alpha-GaN, Si–Ca defect pair ($\mathrm{Si_{Ga}}$–$\mathrm{Ca_{Ga}}$), charge +1, spin 1/2, about C1 symmetry, nucleus: Ga with 4 N at 1.94 to 1.95 Å, 3.38 Å from the atom with the most spin / HSE06 / nuclear quadrupole coupling constant (NQCC) of gallium-69 -3.71 MHz / η$_{EFG}$ 0.30 / spin density integrated over the atom's Voronoi cell -0.002 electrons / integrated s spin density inside the atomic PAW sphere -0.001 electrons / p-projected spin magnetization within the atom's PAW sphere -0.001 electrons
amorphous In-Ga-Zn oxide (In:Ga:Zn = 2:1:2), O atom (bonded to 3 In and 1 Zn; 3.60 Å from the defect) at interstitial H (charge -1; as H on metal; nearest metals Zn at 1.7 Å, Zn at 1.7 Å, In at 3.2 Å, In at 3.2 Å and Zn at 3.5 Å) / r²SCAN (remark: not checked against measurements; a learned potential made the glass; usually not the lowest form at this charge; without the cell's charged background, about 0.2 eV higher per unit of positive charge; with the core hole its sign may differ) / initial-state oxygen 1s core-electron binding energy minus its mean value in the film without defects 0.36 eV / initial-state O 1s core-level binding energy shift relative to the same atom in the defect-free structure -0.11 eV
H_i near the SiO$_{2}$/Si(001) interface in model 2, depth 0.1 Å in Si (interface 1), bonded to 2 Si in charge state +1 and to 1 Si in charge state -1 / HISS (remark: one site in one model; includes a wider rearrangement of the stack; its rebonding leaves an atom further out short of a bond; its depth differs with its charge; the same calculation in HSE06 missed its lab check) / U_eff = E(q+1) + E(q−1) − 2E(q) at q = 0 -0.04 eV
amorphous In-Ga-Zn oxide (In:Ga:Zn = 10:1:1), In atom (bonded to 5 O; 3.78 Å from the defect) at an O vacancy with one H 2.1 Å away (charge -1; as H on metal; the missing O was bonded to 3 In and 1 Zn; the metals nearest to the vacant site are In at 1.6 Å, In at 1.8 Å, Zn at 2.4 Å, In at 2.8 Å and In at 3.5 Å) / HSE06 on r²SCAN geometries (remark: such values missed their lab check, which had only other elements; a learned potential made the glass; it may ionize in a larger cell; metals trap two of the electrons, and in HSE06 such forms are almost never as stable as charge +1) / C_Q (e²qQ/h) of ¹¹⁵In 244 MHz
ScCp2Cl adsorbed on Al/Sc-terminated Al3Sc(111) precovered with 6.9 CH3 per nm², slab area 2.03 × 10⁻¹⁴ cm² per cell / optB88-vdW//rev-vdW-DF2 (remark: the same calculation in rev-vdW-DF2 missed its lab check on clean surfaces; it binds differently on the clean surface) / ΔΔE_ads vs. clean surface (positive = weaker binding) 0.51 eV
Ru single adatom on one-layer WSe$_{2}$, 1.5% biaxial stretch / GGA-PBEsol (remark: the same calculation in r2SCAN+rVV10 missed its lab check on metal adatoms) / adsorption energy relative to the free atom (negative = bound) -3.150 eV
α-quartz SiO2(0001) with 9.7 geminal silanols per nm², one impact of a neutral 25 eV Ar atom, incident along the normal, on a line that passes 1.53 Å from O at the top and 1.77 Å from H 0.1 Å below the top, slab at 0 K, depths below the host's highest atom, negative above it / r²SCAN molecular dynamics (remark: one trajectory, not a mean) / r(projectile–nearest atom) at t = 33.9 fs 1.76 Å / r(projectile–nearest atom) at t = 46.9 fs 2.41 Å / r(projectile–nearest atom) at t = 106 fs 2.24 Å / r(projectile–nearest atom) at t = 163.2 fs 2.55 Å / r(projectile–nearest atom) at t = 212.1 fs 2.01 Å / r(projectile–nearest atom) at t = 248.9 fs 3.57 Å
a-Si$_{2}$N$_{2}$O slab carrying 1.7 NH$_{2}$, 3.4 OH and 3.4 NH per nm² of surface, etch step (*O)SiF3 + HF(g) + HF(g) → *OH + HF(g) + SiF4(g) (HF breaking the last Si-O back bond, with a second HF as the proton's relay; once the site has reacted with 2 HF; the site also has a dative bond to *NH2), at the Si that loses its 1.77 Å bond, starting from F at 1.64, 1.64, 1.67 Å, N at 1.75 Å and O at 1.77 Å, 1.18 nm² surface cell / HSE06-D3(BJ)//r²SCAN+rVV10 (remark: r2SCAN+rVV10 missed its lab check on barriers; a higher saddle may lie on the way; its edge-sharing tetrahedra may be unusually reactive; one patch of a glass that a learned potential made; one site of one small amorphous model; the by-product is still bonded; the reference surface relaxed to a lower form; the relay never takes the proton; the surface is metastable, as it has a lower form) / backward activation energy E$_{a}$,b (adsorbed products as reference) 1.53 eV
beta-Si3N4 in P63/m, Ag on Si's site, charge -2, spin 1/2, about Cs symmetry, nucleus: N with 2 Si at 1.63 to 1.64 Å and 1 Ag at 2.09 Å, 2.09 Å from the atom with the most spin, mean of 2 alike / HSE06 / principal component of A(¹⁴N) with the smallest absolute value 0.98 MHz / ¹⁴N HFC principal value A$_{ii}$ (second largest in magnitude) 1.41 MHz / largest-magnitude principal value of the ¹⁴N hyperfine tensor 8.22 MHz / core-polarization contribution to the ¹⁴N isotropic hyperfine coupling constant -2.15 MHz
reduced-density amorphous InGaZnO$_{4}$ (ρ = 4.75 g cm⁻³), Ga atom (bonded to 4 O; 3.82 Å from the defect) at an O vacancy (charge +2; the missing O was bonded to 1 In, 1 Ga and 2 Zn; nearest metals Zn at 1.9 Å, Ga at 2.2 Å, In at 2.6 Å, Zn at 2.7 Å and Zn at 3.0 Å) / HSE06 on r²SCAN geometries (remark: such values missed their lab check; a learned potential made the glass; includes a lasting rearrangement of the glass) / ⁷¹Ga quadrupole coupling constant (C_Q) -13.7 MHz
amorphous In-Zn oxide (In:Zn = 1:5), Zn atom (bonded to 4 O; 2.93 Å from the defect) at interstitial H (charge +1; as a hydroxyl; nearest metals Zn at 2.2 Å, Zn at 2.4 Å, Zn at 2.6 Å, Zn at 2.7 Å and In at 2.8 Å) / r²SCAN (remark: not checked against measurements; a learned potential made the glass; without the cell's charged background, about 0.2 eV higher per unit of positive charge; with the core hole its sign may differ) / initial-state zinc 1s core-electron binding energy minus its mean value in the film without defects -0.17 eV / initial-state Zn 1s core-level binding energy shift relative to the same atom in the defect-free structure -0.11 eV
monoclinic HfO2 in P21/c, Nb on Hf's site next to S on O's site, charge 0, spin 1/2, on the O site with 3 Hf at a mean 2.08 Å, about C1 symmetry, nucleus: O with 1 Nb at 2.11 Å and 3 Hf at 2.15 to 2.24 Å, 2.11 Å from the atom with the most spin, the higher in isotropic coupling's size of 2 such / r²SCAN on HSE06 geometries (remark: in a test radical the isotropic part was over 25% off the all-electron value) / ¹⁷O Fermi contact term -5.09 MHz / anisotropic ¹⁷O hyperfine coupling constant b (A∥ = a + 2b) -6.01 MHz
diamond cubic Si in Fd-3m, Sb on Si's site next to interstitial F, net spin 0 μB at charge +2 and 1 μB at charge +1 / HSE06 (remark: one charge is never the lowest (negative U); the pair isn't bound at some charges) / mass-weighted displacement ΔQ between charge states +2 and +1 1.88 amu^½ Å / ΔR$_{max}$ between charge states +2 and +1 0.26 Å
Ti5 cluster on Pt(111), best structure from the search, no reaction with the substrate / r²SCAN+rVV10 (remark: this method missed its lab check; a larger cell may hold a lower, longer shape; the program warned about an electronic state) / average adatom–adatom binding energy per atom of the cluster, isolated-adatom reference (positive = attractive) -0.87 eV / per-atom energy with the bulk metal as zero -0.91 eV / cluster binding energy per atom with respect to atoms in vacuum (> 0 if bound) 5.79 eV
Ta in place of one Si atom 5.1 Å below the Si-terminated C49-TiSi2(021) surface, axes a < c < b / RPBE on rescaled rev-vdW-DF2 geometries (remark: the same calculation in rev-vdW-DF2 missed its lab check on pure metals; the real surface would probably be partly covered by its own adatoms) / substitutional formation energy E$_{form}$ (Ta supplied by solid tantalum, Si removed to solid silicon) 2.15 eV
CH2NH adsorbed on Al/Ru-terminated RuAl(110) / RPBE//rev-vdW-DF2 (remark: the same calculation in rev-vdW-DF2 missed its lab check) / adsorbate binding energy (negative = attractive) -1.04 eV / ΔE$_{form}$ with CH$_{4}$, NH$_{3}$ and H$_{2}$ gases as the energy reference 1.41 eV
4H-CSi in P6$_{3}$mc, interstitial Co atom, 4H polytype, charge -1, atom: C with 4 Si at 1.81 to 1.95 Å and 1 Co at 2.02 Å, 2.0 Å from the defect / HSE06 ΔSCF on r²SCAN geometries (remark: such values missed their lab check) / C 1s core-level shift relative to the same site in the perfect crystal -0.40 eV / C 1s core-level shift with respect to the site-averaged pristine bulk value -0.43 eV
cubic O$_{3}$Sc$_{2}$ in Ia$\bar{3}$, Ag incorporated on the Sc sublattice, Wyckoff 8a site, 6-fold coordinated by O, mean neighbour distance 2.12 Å / HSE06 / most positive stable charge 2 e / lowest stable charge state -2 e
hydroxylated h-La$_{2}$O$_{3}$(0001) with 10.0 OH nm⁻², surface O atom (bonded to H and 2 La, and to In of the adsorbate; donating an H bond to O; 0.2 Å above the adsorbate-free surface's top heavy atom) beside the adsorbed product of the step O-H* + InMe3 → O-InMe2* + CH4, adsorbed at an areal density of 0.83/nm² / r²SCAN ΔSCF on r²SCAN+rVV10 geometries (remark: its lab check passed, but had no case like this; one of several forms of this termination; the surface is metastable, as it has a lower form; the substrate's O line converged slowly; the product may have lower forms; a little less sure, as it converged slowly) / O 1s CLS relative to the substrate component 2.34 eV / ΔBE_final(O 1s) vs. substrate peak 1.07 eV
Cr(CO)$_{4}$ + PF$_{3}$ dissociation channel of the isolated Cr(CO)$_{4}$(PF$_{3}$) molecule / ωB97M-V//ωB97X-D3(BJ) (remark: not checked against measurements) / ΔE$_{diss}$(0 K) 1.49 eV
the reaction MoOCl3* + Al* → MoOCl2* + AlCl* on Mo(110) precovered with 14.3 Al per nm², 1.12 nm² cell / RPBE//rev-vdW-DF2 (remark: it may split as it lands) / reaction barrier referenced to the separately adsorbed reactants 0.82 eV
monoclinic O$_{2}$Zr, Ag incorporated on the Zr sublattice, charge +2, spin 1/2, about C1 symmetry, nucleus: O with 4 Zr at 2.16 to 2.28 Å, 2.54 Å from the atom with the most spin / HSE06 (remark: a lower, rearranged state exists) / smallest-magnitude principal value of the ¹⁷O hyperfine tensor -1.39 MHz / oxygen-17 hyperfine interaction tensor eigenvalue with the middle absolute value -1.45 MHz / principal component of A(¹⁷O) with the largest absolute value -16.6 MHz / core-polarization contribution to the ¹⁷O isotropic hyperfine coupling constant 3.93 MHz
amorphous In-Ga-Zn-O (In:Ga:Zn = 2:1:3), O atom (bonded to 1 In and 2 Zn; 2.97 Å from the defect) at an O vacancy holding one H (charge +1; as H on metal; the missing O was bonded to 1 Ga and 3 Zn; nearest metals Zn at 1.8 Å, Zn at 2.0 Å, Zn at 2.3 Å, Ga at 2.9 Å and Zn at 3.4 Å) / HSE06 on r²SCAN geometries (remark: such values missed their lab check; a learned potential made the glass) / C_Q(¹⁷O) 5.52 MHz
Ga vacancy near the Si$_{3}$N$_{4}$/Al$_{0.25}$Ga$_{0.75}$N interface, polar faces, depth 3.9 Å in Al$_{0.25}$Ga$_{0.75}$N, interface 2 = N-polar (000$\bar{1}$) Al$_{0.25}$Ga$_{0.75}$N meeting Si$_{3}$N$_{4}$, 4 N nearest neighbours / HISS (remark: one site in one model; a nearby site is lower; a lower state of another sort isn't counted; the defect moves or rebonds away from this site; not converged with the cell's size; the same calculation in HSE06 missed its lab check) / U_eff = E(q+1) + E(q−1) − 2E(q) at q = -2 0.66 eV
decomposition of surface-bound CHCHCCH(O)CH$_{2}$CH$_{2}$CC to surface-bound CHCHCCH(O)CH$_{2}$CHCC and hydrogen adatom on Rh(100) / harmonic transition-state theory on RPBE//rev-vdW-DF2 / 200 °C forward rate constant, log10(k/s⁻¹) 1.4 / 300 °C forward rate constant, log10(k/s⁻¹) 3.5 / 400 °C forward rate constant, log10(k/s⁻¹) 5.0 / log10 of the reverse rate constant in s⁻¹ at 300 °C, per site at unit coverages 8.1
a-GaZnO (Ga:Zn = 1:1), Ga atom (bonded to 4 O; 3.65 Å from the defect) at an O vacancy holding one H (charge +1; as H on metal; the missing O was bonded to 2 Ga and 1 Zn; nearest metals Ga at 1.8 Å, Zn at 2.0 Å, Ga at 3.1 Å, Ga at 3.5 Å and Zn at 3.6 Å) / r²SCAN (remark: not checked against measurements; a learned potential made the glass; without the cell's charged background, about 0.2 eV higher per unit of positive charge; with the core hole its sign may differ) / initial-state gallium 1s core-electron binding energy minus its mean value in the film without defects -0.02 eV / initial-state Ga 1s core-level binding energy shift relative to the same atom in the defect-free structure -0.13 eV
anatase (O$_{2}$Ti), N–F defect pair ($\mathrm{N_{O}}$–$\mathrm{F_{O}}$), charge +1, spin 1/2, about Cs symmetry, nucleus: O with 3 Ti at 1.92 to 2.00 Å, 3.05 Å from the atom with the most spin, mean of 2 alike / HSE06 (remark: this charge is never the stable one) / smallest-magnitude principal value of the ¹⁷O hyperfine tensor -0.12 MHz / oxygen-17 hyperfine interaction tensor eigenvalue with the middle absolute value -0.43 MHz / principal component of A(¹⁷O) with the largest absolute value -6.67 MHz / core-polarization contribution to the ¹⁷O isotropic hyperfine coupling constant 1.68 MHz
(NH$_{2}$ + H)/AlN(10$\bar{1}$0) (one Al-NH$_{2}$ bond per top Al, one N-H bond per top N), N atom (in C2H8AlN2; bonded to 2 H and N; accepting an H bond from N) of the adsorbed product of the step N-AlEt2* + N2H4 → N-AlEt(NHNH2)* + C2H6 (earlier: AlEt3 monomer binds at N-H and loses Et as C2H6), adsorbed at an areal density of 1.08/nm² / r²SCAN+rVV10 (remark: the product may have lower forms) / bond distance R(N–H) 1.02 Å / nitrogen–nitrogen bond length 1.45 Å / accepted H-bond length (H···acceptor, N donor) 2.34 Å / height above the topmost non-hydrogen atom of the adsorbate-free surface 2.2 Å
organosilicate glass (SiCOH) with one methyl group to each Si (modelled as Si22C22O33H66), reaction Si-CH3 + CH3OH → Si-OCH3 + CH4 of one molecule with one Si-CH3 bond, at one 1.84 Å bond picked for a low transition state, with the attacked Si bonded to 3 O and 1 C, and the leaving C to 3 H and 1 Si at angles of 111°, 111° and 112° to the bond / PBE0-D3(BJ) on r²SCAN+rVV10 geometries (remark: barely checked against measurements; the glass is a bond-switching model; probably about 0.2 eV too low, to judge by coupled cluster on molecules) / E$_{TS}$ (vs. free gas + empty glass) 1.63 eV / ΔE‡ relative to the molecule's lowest minimum beside the bond 2.15 eV
reaction Al(C2H5)2(EtCp)* → Al(C2H5)(EtCp)* + C2H5* on Al-terminated Ni2Al3(10-11) / harmonic transition-state theory on r²SCAN+rVV10//rev-vdW-DF2 (remark: the same calculation in rev-vdW-DF2 missed its lab check on barriers; an adsorbate's ring lies on the surface, and has nearly left its metal) / 200 °C forward rate constant, log10(k/s⁻¹) 3.8 / 300 °C forward rate constant, log10(k/s⁻¹) 5.2 / 400 °C forward rate constant, log10(k/s⁻¹) 6.2 / log10 of the reverse rate constant in s⁻¹ at 300 °C, per site at unit coverages 0.7
bilayer of GaSe-type GaInTe2 (Te-Ga-In-Te from the bottom) on GaSe-type GaInTe2 (Te-In-Ga-Te from the bottom) in AbbA BaaB stacking, stacking listed bottom to top, anions in uppercase / HSE06 on r²SCAN+rVV10 geometries (remark: not checked against measurements) / calculated band gap 1.47 eV
rutile TiO2 with 1 Bi for Ti and 1 interstitial H in 16 formula units, lowest arrangement found, stress-free, space group P1, the ideal rutile cell's axes a ≤ b / PBEsol on r²SCAN+rVV10 geometries (remark: this method missed its lab check; the rutile cell can't hold a distortion that may lower it) / ε$_{∞}$ along a 7.22 / ε$_{∞}$ (E ∥ b) 7.28 / optical dielectric constant along the c axis 8.51